Mn3Fe (space group Pm-3m) by DFT (LDA) → Debye temperature derived from elastic moduli 649.5 K